Computed values

With r2SCAN+D3(BJ), we obtain for Ga1 Sc1 Te3 (Cmc2$_1$) a calculated smallest direct gap of 0.529 eV.
Calculations on Pd5 V1 Zn1 (P4/mmm) with PET-OMat-S (machine-learned potential) yield a lowest zone-centre optic mode frequency (negative when imaginary) of 93.38 cm^-1.
With LAK, we obtain for Mo1 Ti1 (Cmmm) a near-Fermi-level density of states (DOS, window half-width ≈ 0.2 eV) of 1.185 states/eV per atom and a mean Fermi velocity ⟨v$_F$⟩ of 4.209 10⁵ m/s.
Calculations on Mg5 O6 Zn1 (P-6m2) (under biaxial strain of +2% in the (11-20) plane) with PET-OMAD-S (machine-learned potential) yield a cell volume per atom of 11.3 Å3/atom.
Calculations on C2 Hf1 N2 Ti3 (I4/mmm) with PET-OMAD-S (machine-learned potential) yield a Hill-averaged shear modulus G$_H$ of 173.8 GPa, an isotropic Young's modulus in the Voigt–Reuss–Hill (VRH) scheme of 424.9 GPa, a C$_{11}$ of 531.5 GPa, a C$_{12}$ of 107.8 GPa, a C$_{13}$ of 109.5 GPa and a C$_{33}$ of 578.6 GPa.
Calculations on Ru1 W3 (Immm) with MS-PBEl yield a ΔH$_f$ of 0.15 eV atom⁻¹.
Calculations on Al4 Sr1 Y1 (F-43m) with HSE12s+SOC yield a cell volume per atom of 21.8 Å3/atom.
Calculations on Co1 Cu1 In2 (Imm2) with MACE-MPA-0 (machine-learned potential) yield a lowest zone-centre optic mode frequency (negative when imaginary) of 72.71 cm^-1.